* PbSc2HfO6 [#123]: mBJ mean electron mass 0.47 electron masses